[r2SCAN+rVV10] NbTa2Se2S4 [Cm, monoclinic]: density of states at the Fermi energy = 0.22 per eV per atom
[r²SCAN] CuCa4 [C2/m, monoclinic]: density of states at the Fermi energy = 0.81 per eV per atom
[r²SCAN] Ga9Pt2Tm3 [Immm, orthorhombic]: density of states at the Fermi energy = 0.27 per eV per atom
[r²SCAN] LaNi4Sn6 [Fmm2]: density of states at the Fermi energy = 0.47 per eV per atom
[r²SCAN] AlGa2AgY [I-4m2, tetragonal]: density of states at the Fermi energy = 0.19 per eV per atom
[r²SCAN] Pd2BaAs2 [P2_1/m, monoclinic]: density of states at the Fermi energy = 0.54 per eV per atom
[r²SCAN] Rh3Ru3V2 [Pmmm, orthorhombic]: density of states at the Fermi energy = 0.90 per eV per atom
[r²SCAN] SnPtPdNi [P4/nmm, tetragonal]: density of states at the Fermi energy = 0.47 per eV per atom